Crystal & System & Theory & Remark & C_Q (e²qQ/h) of ¹⁷O [MHz] \\
\hline
amorphous indium gallium oxide with an atomic In:Ga ratio of 1:1 & O atom (bonded to 1 In and 2 Ga at 1.88 to 2.18 Å), defect-free, melt-quenched sample 2 & LAK on r²SCAN geometries & such values missed their lab check; a learned potential made the glass & 4.28 \\